First-principles data

We ran r2SCAN+rVV10 on HfO2 (polar orthorhombic Pca2₁) doped with Sr on 3.12% of the cation sublattice and charge-balanced by vacancies on 1.56% of O sites (biaxially strained (-2%) (111) film, single Hf31SrO63 SQS, coherent polarization reversal through the tetragonal structure) (remark: this method missed its lab check; the tetragonal structure is distorted; real films switch at far lower fields) and found that its intrinsic switching field from the maximum slope of the energy path, forward is 17.9 MV/cm and its intrinsic coercive field from the maximum slope of the switching path, backward is 9.3 MV/cm. When polar orthorhombic (Pca21) HfO2 with Y on 6.25% of the cation sites, Ti on 3.12% of the cation sites and compensating vacancies on 1.56% of the O sites (stress-free, one quasi-random Hf29Y2TiO63 cell, uniform polarization reversal with the polar and spacer layers swapping roles) is calculated with DFT-PBEsol (remark: the same calculation in r2SCAN+rVV10 missed its lab check; another path to the same state is lower; real films switch at far lower fields), the intrinsic switching field from the maximum slope of the energy path, forward is 14.7 MV/cm and the intrinsic coercive field from the maximum slope of the switching path, backward is 13.9 MV/cm. We ran DFT-r2SCAN on HfO2 (polar orthorhombic Pca2₁) doped with Fe on 6.25% of the cation sublattice and charge-balanced by vacancies on 1.56% of O sites (unstressed, a single quasi-random Hf30Fe2O63 supercell, uniform P reversal in which polar and spacer layers trade places) (remark: the same calculation in r2SCAN+rVV10 missed its lab check; another path to the same state is lower; real films switch at far lower fields) and found that its intrinsic switching field from the maximum slope of the energy path, forward is 18.5 MV/cm and its intrinsic coercive field from the maximum slope of the switching path, backward is 13.1 MV/cm. When polar orthorhombic (Pca21) Hf0.5Zr0.5O2 with Sc on 3.12% of the cation sites and Ta on 3.12% of the cation sites (stress-free, one quasi-random Hf15Zr15ScTaO64 cell, uniform polarization reversal with oxygen crossing the cation planes, through Pbcm) is calculated with r2SCAN+rVV10 (remark: this method missed its lab check; real films switch at far lower fields), the intrinsic switching field from the maximum slope of the energy path, forward is 15.6 MV/cm and the intrinsic coercive field from the maximum slope of the switching path, backward is 15.6 MV/cm. When Pca2₁ HfO2 with 12.5% Sn on the cation sites (unstressed, one Hf28Sn4O64 SQS, uniform polarization inversion, SA-type oxygen displacement across the cation planes, Pbcm structure on the path) is calculated with DFT-r2SCAN (remark: the same calculation in r2SCAN+rVV10 missed its lab check; real films switch at far lower fields), the intrinsic switching field from the maximum slope of the energy path, forward is 17.3 MV/cm and the intrinsic coercive field from the maximum slope of the switching path, backward is 17.4 MV/cm. We ran r2SCAN+rVV10 on polar orthorhombic (Pca21) Hf0.5Zr0.5O2 with Gd on 6.25% of the cation sites and compensating vacancies on 1.56% of the O sites ((001) film at -1% biaxial strain, one quasi-random Hf15Zr15Gd2O63 cell, uniform polarization reversal through the tetragonal structure) (remark: this method missed its lab check; real films switch at far lower fields) and found that its intrinsic switching field from the maximum slope of the energy path, forward is 10.7 MV/cm and its intrinsic coercive field from the maximum slope of the switching path, backward is 6.7 MV/cm. We ran r2SCAN+rVV10 on ZrO2:(Sc,Nb) in the polar Pca2₁ phase, on 6.25% and 6.25% of cation sites respectively (fully relaxed, one Zr28Sc2Nb2O64 SQS, uniform switching through the tetragonal P4_2/nmc structure) (remark: this method missed its lab check; real films switch at far lower fields) and found that its intrinsic switching field from the maximum slope of the energy path, forward is 9.9 MV/cm and its intrinsic coercive field from the maximum slope of the switching path, backward is 10.3 MV/cm. We ran DFT-PBEsol on indium-doped wurtzite Al0.75Sc0.25N (16.7% of cation sites) (σ = 0, Al28Sc12In8N48 SQS (one configuration), homogeneous P reversal, wurtzite → h-BN-like → inverted wurtzite) (remark: the same calculation in r2SCAN+rVV10 missed its lab check; real films switch at far lower fields) and found that its intrinsic switching field from the maximum slope of the energy path, forward is 17.4 MV/cm and its intrinsic coercive field from the maximum slope of the switching path, backward is 18.1 MV/cm. When AlN (wurtzite), Zn content 25% and Zr content 25% of cation sites (σ = 0, Al24Zn12Zr12N48 SQS (one configuration), homogeneous P reversal, wurtzite → h-BN-like → inverted wurtzite) is calculated with r2SCAN+rVV10 (remark: this method missed its lab check; real films switch at far lower fields), the intrinsic switching field from the maximum slope of the energy path, forward is 15.2 MV/cm and the intrinsic coercive field from the maximum slope of the switching path, backward is 15.8 MV/cm. We ran DFT-r2SCAN on polar orthorhombic (Pca21) HfO2 with Ce on 25% of the cation sites (stress-free, one quasi-random Hf24Ce8O64 cell, uniform polarization reversal with the polar and spacer layers swapping roles) (remark: the same calculation in r2SCAN+rVV10 missed its lab check; real films switch at far lower fields) and found that its intrinsic switching field from the maximum slope of the energy path, forward is 9.0 MV/cm and its intrinsic coercive field from the maximum slope of the switching path, backward is 6.2 MV/cm. When Hf0.5Zr0.5O2 (polar orthorhombic Pca2₁) doped with Sm on 6.25% of the cation sublattice and charge-balanced by vacancies on 1.56% of O sites (fully relaxed, one Hf15Zr15Sm2O63 SQS, uniform switching through the tetragonal P4_2/nmc structure) is calculated with r2SCAN+rVV10 (remark: this method missed its lab check; the tetragonal structure is distorted; real films switch at far lower fields), the intrinsic switching field from the maximum slope of the energy path, forward is 11.5 MV/cm and the intrinsic coercive field from the maximum slope of the switching path, backward is 7.5 MV/cm. We ran r2SCAN+rVV10 on GaN in the wurtzite structure ((0001) epitaxial film, biaxial strain of 0%, spatially uniform P reversal passing through hexagonal BN-like layers) (remark: this method missed its lab check; real films switch at far lower fields) and found that its intrinsic switching field from the maximum slope of the energy path, forward is 47.4 MV/cm and its intrinsic coercive field from the maximum slope of the switching path, backward is 47.4 MV/cm. We ran DFT-PBEsol on cation–anion codoped Pca2₁ ZrO2 (Nb on 12.5% of cation sites, N on 6.25% of anion sites) (fully relaxed, one Zr28Nb4O60N4 SQS, uniform switching through the tetragonal P4_2/nmc structure) (remark: the same calculation in r2SCAN+rVV10 missed its lab check; the tetragonal structure is distorted; real films switch at far lower fields) and found that its intrinsic switching field from the maximum slope of the energy path, forward is 10.0 MV/cm and its intrinsic coercive field from the maximum slope of the switching path, backward is 11.4 MV/cm. We ran DFT-r2SCAN on HfO2:(Sc,Ta) in the polar Pca2₁ phase, on 3.12% and 3.12% of cation sites respectively (unstressed, one Hf30ScTaO64 SQS, uniform polarization inversion, SA-type oxygen displacement across the cation planes, Pbcm structure on the path) (remark: the same calculation in r2SCAN+rVV10 missed its lab check; real films switch at far lower fields) and found that its intrinsic switching field from the maximum slope of the energy path, forward is 18.5 MV/cm and its intrinsic coercive field from the maximum slope of the switching path, backward is 18.5 MV/cm. When polar orthorhombic (Pca21) Hf0.5Zr0.5O2 with Be on 3.12% of the cation sites and compensating vacancies on 1.56% of the O sites (stress-free, one quasi-random Zr16Hf15BeO63 cell, uniform polarization reversal with oxygen crossing the cation planes, through Pbcm) is calculated with r2SCAN+rVV10 (remark: this method missed its lab check; real films switch at far lower fields), the intrinsic switching field from the maximum slope of the energy path, forward is 14.4 MV/cm and the intrinsic coercive field from the maximum slope of the switching path, backward is 14.4 MV/cm. When Pca2₁ ZrO2 with an uncompensated oxygen-vacancy concentration of 1.56% of the O sublattice (Zr32O63 cell at zero stress, coherent polarization reversal along the Pbcm pathway, O ions moving across the cation planes) is calculated with DFT-r2SCAN (remark: the same calculation in r2SCAN+rVV10 missed its lab check; real films switch at far lower fields), the intrinsic switching field from the maximum slope of the energy path, forward is 14.1 MV/cm and the intrinsic coercive field from the maximum slope of the switching path, backward is 14.2 MV/cm. We ran DFT-PBEsol on wurtzite GaN with Sc on 8.33% of the cation sites ((0001) film at -1% biaxial strain, one quasi-random Ga44Sc4N48 cell, uniform polarization reversal through the layered hexagonal structure) (remark: the same calculation in r2SCAN+rVV10 missed its lab check; real films switch at far lower fields) and found that its intrinsic switching field from the maximum slope of the energy path, forward is 42.1 MV/cm and its intrinsic coercive field from the maximum slope of the switching path, backward is 42.3 MV/cm. When Ge-doped wurtzite AlN with Ge on 12.5% of cation sites and charge-compensating vacancies on 4.17% of cation sites (σ = 0, Al40Ge6N48 SQS (one configuration), homogeneous P reversal, wurtzite → h-BN-like → inverted wurtzite) is calculated with DFT-r2SCAN (remark: the same calculation in r2SCAN+rVV10 missed its lab check; real films switch at far lower fields), the intrinsic switching field from the maximum slope of the energy path, forward is 31.7 MV/cm and the intrinsic coercive field from the maximum slope of the switching path, backward is 30.0 MV/cm. When polar orthorhombic (Pca21) HfO2 ((101) film at +2% biaxial strain, uniform polarization reversal with oxygen crossing the cation planes, through Pbcm) is calculated with DFT-r2SCAN (remark: the same calculation in r2SCAN+rVV10 missed its lab check; real films switch at far lower fields), the intrinsic switching field from the maximum slope of the energy path, forward is 20.0 MV/cm and the intrinsic coercive field from the maximum slope of the switching path, backward is 19.9 MV/cm. We ran DFT-r2SCAN on yttrium-doped wurtzite AlN (33.3% of cation sites) (σ = 0, Al32Y16N48 SQS (one configuration), homogeneous P reversal, wurtzite → h-BN-like → inverted wurtzite) (remark: the same calculation in r2SCAN+rVV10 missed its lab check; real films switch at far lower fields) and found that its intrinsic switching field from the maximum slope of the energy path, forward is 24.0 MV/cm and its intrinsic coercive field from the maximum slope of the switching path, backward is 26.2 MV/cm. When yttrium-doped wurtzite GaN (33.3% of cation sites) ((0001) epitaxial film, biaxial strain of +1%, alloy modelled by one Ga32Y16N48 SQS, spatially uniform P reversal passing through hexagonal BN-like layers) is calculated with DFT-PBEsol (remark: the same calculation in r2SCAN+rVV10 missed its lab check; real films switch at far lower fields), the intrinsic switching field from the maximum slope of the energy path, forward is 23.9 MV/cm and the intrinsic coercive field from the maximum slope of the switching path, backward is 24.2 MV/cm. When lutetium-doped wurtzite AlN (8.33% of cation sites) ((0001) epitaxial film, biaxial strain of +1%, alloy modelled by one Al44Lu4N48 SQS, spatially uniform P reversal passing through hexagonal BN-like layers) is calculated with r2SCAN+rVV10 (remark: this method missed its lab check; real films switch at far lower fields), the intrinsic switching field from the maximum slope of the energy path, forward is 31.5 MV/cm and the intrinsic coercive field from the maximum slope of the switching path, backward is 31.5 MV/cm. When Si-doped polar orthorhombic (Pca2_1) HfO2 with Si on 3.12% of the cation sites and uncompensated vacancies on 1.56% of the O sites (fully relaxed, one Hf31SiO63 SQS, uniform switching through the tetragonal P4_2/nmc structure) is calculated with DFT (LDA) (remark: the same calculation in r2SCAN+rVV10 missed its lab check; real films switch at far lower fields), the intrinsic switching field from the maximum slope of the energy path, forward is 16.6 MV/cm and the intrinsic coercive field from the maximum slope of the switching path, backward is 13.5 MV/cm. We ran DFT-PBEsol on gallium-doped wurtzite Al0.75Sc0.25N (8.33% of cation sites) ((0001) epitaxial film, biaxial strain of 0%, alloy modelled by one Al32Sc12Ga4N48 SQS, spatially uniform P reversal passing through hexagonal BN-like layers) (remark: the same calculation in r2SCAN+rVV10 missed its lab check; real films switch at far lower fields) and found that its intrinsic switching field from the maximum slope of the energy path, forward is 24.8 MV/cm and its intrinsic coercive field from the maximum slope of the switching path, backward is 24.4 MV/cm.